{"compound": "O vacancy with 2 added F atoms near the amorphous Al2O3/amorphous In3GaZn2O8 interface", "system": "0.4 Å deep in a-Al2O3, measured from interface 2", "method": "r2SCAN meta-GGA", "remark": "one site in one model; includes a wider rearrangement of the stack; not checked against measurements", "EB (positive = exothermic binding) from 2 atomic F, same charge 0 on both sides of the reaction [eV]": 11.02}
{"compound": "In2O3 with an amorphous structure", "system": "In atom (bonded to 5 O at 2.02 to 2.21 Å), pristine, quenched model 1", "method": "r2SCAN meta-GGA", "remark": "such values missed their lab check, which had only other elements; a learned potential made the glass", "quadrupole coupling constant C_Q of ¹¹⁵In [MHz]": 200, "electric field gradient asymmetry parameter": 0.74}
{"compound": "IGZO (InGaZnO4)", "space_group": "P2/m", "system": "technetium incorporated on the gallium sublattice, Ga and Zn ordered in rows, charge +3, spin 1/2, about Cs symmetry, nucleus: O with 1 Tc at 1.76 Å, 1 Ga at 2.09 Å and 1 Zn at 2.23 Å, 1.76 Å from the atom with the most spin, mean of 2 alike", "method": "HSE06 hybrid DFT", "¹⁷O A-tensor eigenvalue of smallest magnitude [MHz]": 4.40, "intermediate-magnitude principal value of the ¹⁷O hyperfine tensor [MHz]": 5.88, "largest-magnitude principal value of the ¹⁷O hyperfine tensor [MHz]": -16.2, "core-polarization contribution to the ¹⁷O isotropic hyperfine coupling constant [MHz]": 1.77}
{"compound": "OH-terminated α-cristobalite SiO2(101) with 4.9 single Si-OH groups per nm²", "system": "band of the Si-O stretch of O bonded to Ru and Si (one mode per cell) at the reacting site after the step O-H* + Ru(EtCp)(dmpd) → O-Ru(EtCp)* + Hdmpd (dmpd = 2,4-dimethylpentadienyl), in-plane cell area of 1.6 nm²", "method": "DFT (PBEsol)", "remark": "such values missed their lab check in r2SCAN+rVV10; the product may have lower forms", "harmonic wavenumber [1/cm]": 988}
{"compound": "surface reaction CH3OH(ads) + O(ads) → CH3O(ads) + OH(ads) on Ru(0001)", "method": "harmonic transition-state theory on rev-vdW-DF2", "remark": "this method missed its lab check on barriers", "log10 of the site-normalized forward rate constant in s⁻¹ at unit coverages, 200 °C": 8.7, "log10 of the site-normalized forward rate constant in s⁻¹ at unit coverages, 300 °C": 9.3, "log10 of the site-normalized forward rate constant in s⁻¹ at unit coverages, 400 °C": 9.8, "log10 of the backward rate constant in site⁻¹ s⁻¹ at 300 °C and unit coverages": 9.7}
{"compound": "silicon-I", "system": "bismuth–nitrogen defect pair (Bi_Si–N_i), charge +2, atom: N with 3 Si at 1.71 to 1.78 Å, part of the defect", "method": "PBEsol ΔSCF on r2SCAN geometries", "remark": "such values missed their lab check; one k-point can split like atoms by about 0.3 eV", "N 1s BE shift referenced to the nitrogen-on-silicon defect with charge -1 [eV]": 0.81}
{"compound": "H-terminated Si0.5Ge0.5(100)-(2×1) (one H per dimer atom)", "system": "reaction Ge-H* + BuSH → Ge-SBu* + H2 (BuSH = butanethiol), 1.22 nm² periodic slab, gas held at 10 Pa", "method": "transition-state theory on optB88-vdW//r2SCAN+rVV10", "remark": "r2SCAN+rVV10 missed its lab check on sticking probabilities; one random arrangement of the alloy; with estimated vibrations", "log k (base 10, k in s⁻¹) for the surface reaction from the adsorbed state at 250 °C": -2.7}
{"compound": "pristine bixbyite Y2O3(111) surface", "system": "reaction Y* + 3 HCl(g) + TMEDA(g) → Y vacancy holding 3 H + YCl3(TMEDA)(g) (TMEDA = tetramethylethylenediamine) at a top Y atom (originally bonded to 5 O), surface area of 1.94 nm² per cell", "method": "rev-vdW-DF2//r2SCAN+rVV10", "remark": "not checked against measurements", "overall reaction energy per atom removed [eV]": -2.40}
{"compound": "monoclinic ZrO2", "space_group": "P21/c", "system": "Mg on Zr's site, charge -2, atom: Zr with 7 O at 1.98 to 2.33 Å, 3.8 Å from the defect", "method": "r2SCAN ΔSCF", "remark": "such values missed their lab check, which had only other elements", "ΔBE(Zr 3d) vs. defect-free bulk [eV]": -0.50, "initial-state Zr 3d binding-energy shift with respect to the pristine crystal [eV]": -0.52, "screening contribution to the Zr 3d binding-energy shift with respect to the pristine crystal [eV]": 0.02}
{"compound": "dimolybdenum carbide (Mo2C)", "space_group": "Pbcn", "system": "ruthenium incorporated on the carbon sublattice", "method": "r2SCAN meta-GGA", "remark": "not checked against measurements", "solution energy of Ru relative to bulk Ru and diamond [eV]": 5.04}
{"compound": "gas-phase silyl-transfer TS leading from the reactants IrCl(CO)3 and SiH4 to the products Ir(SiH3)(CO)3 and HCl", "system": "step 2 of 2 along the singlet reaction coordinate", "method": "ωB97X-D3(BJ)", "Ir-Cl internuclear distance for the bond broken in going from reactants to products [Å]": 2.59, "Mayer bond order for the iridium–chlorine bond that undergoes cleavage in the reaction": 0.34, "H-Si internuclear distance for the bond broken in going from reactants to products [Å]": 3.80, "Mayer bond order for the hydrogen–silicon bond that undergoes cleavage in the reaction": 0.00, "Ir-Si bond distance (bond that forms during the reaction) [Å]": 2.37, "MBO of the Ir–Si bond that forms in the reaction": 0.87}
{"compound": "reaction CoO(tmeda)* → Co(tmeda)* + O* on Co(0001)", "system": "tmeda: tetramethylethylenediamine", "method": "harmonic transition-state theory on rev-vdW-DF2", "remark": "this method missed its lab check on barriers", "log10(kf/s⁻¹) at 200 °C": 11.6, "log10(kf/s⁻¹) at 300 °C": 11.7, "log10(kf/s⁻¹) at 400 °C": 11.9, "log10 of the backward rate constant in site⁻¹ s⁻¹ at 300 °C and unit coverages": 10.9}
{"compound": "single adsorbed cobalt atom on (100)-oriented copper strained 1.5% in biaxial tension", "method": "r2SCAN+rVV10", "remark": "not checked against measurements", "Ed (hopping, easiest direction) [eV]": 0.662, "adatom–surface atom exchange barrier, Eex [eV]": 0.789}
{"compound": "ethylenediamine-promoted Si–O bond hydrolysis of the SiO2 cluster model SiF3-OSiH3 in water", "system": "plus 3 explicit H2O, etchant conc. 1 M, proceeding associatively", "method": "LC-ωPBE-D3(BJ)/SMD//B3LYP-D4", "remark": "this method missed its lab check; another path, with a much lower barrier, may be taken instead", "free energy of activation ΔG_act (25 °C, max. rise from reactants or any prior minimum) [kJ mol⁻¹]": 40.4, "log10 of the per-bond transition state theory rate in s⁻¹ at 25 °C in 1 M etchant": 5.7}
{"compound": "amorphous Si3N4 with 4.3 NH2 and 4.3 NH per nm²", "system": "bis(ethylcyclopentadienyl)ruthenium adsorbed on a full inhibitor layer of butanal (bound by butanal → C4H8O*; 0.9 per nm²), 1.16 nm² cell, gas at 10 Pa", "method": "transition-state theory on rev-vdW-DF2//r2SCAN+rVV10", "remark": "not checked against measurements; one patch of a glass that a learned potential made; the slab has a lower form; with estimated vibrations", "log10 of the equilibrium site occupancy (fraction of sites) by the intact molecule at 250 °C, neglecting reactions": -6.0}
{"compound": "L12 Al3Sc(111) / C11b MoSi2(110) junction", "system": "stack given from the bottom upwards, 4:7 matched surface cells, coherency strain up to 1.8%, azimuthal misorientation 10° between successive crystals' close-packed rows", "method": "r2SCAN meta-GGA", "remark": "an idealized interface", "interlayer spacing (between the lower Al3Sc and the upper MoSi2) [Å]": 2.38, "shortest Al–Si distance across the lower Al3Sc/upper MoSi2 interface [Å]": 2.48, "shortest Al–Mo distance across the lower Al3Sc/upper MoSi2 interface [Å]": 2.62, "shortest Sc–Si distance across the lower Al3Sc/upper MoSi2 interface [Å]": 2.61, "shortest Sc–Mo distance across the lower Al3Sc/upper MoSi2 interface [Å]": 2.84}